Calculated properties

Within GW (G0W0 from PBE), Sc₂S₂Se (space group I4̄m2) is found to have a computed E_g (direct) of 1.651 eV. SiGeO4 (space group Cmmm) was studied in HSE03, where its computed E_g (direct) equals 4.822 eV. Ba₂PbWO₆ (space group I4/m) was studied in DFT-PBEsol, where its computed E_g (direct) equals 1.954 eV. Within HSE06@PBE, Zn₃S₂Se (space group P3m1) ((112̄0) plane strained biaxially by -2.4%) is found to have a computed E_g (direct) of 2.502 eV. Within mBJ, NaCuSe (space group P4/nmm) ((110) plane strained biaxially by +2.4%) is found to have a computed E_g (direct) of 1.218 eV. Within DFT-HSE06, Sc₂AlN₃ (space group Immm) is found to have a computed E_g (direct) of 2.917 eV. Within HSE06@PBE, K₂TeO₃ (space group P3̄) ((0001) plane strained biaxially by -1.5%) is found to have a computed E_g (direct) of 4.965 eV. cubic GeTe (space group Fm-3m) was studied in WC, where its computed E_g (direct) equals 0.190 eV.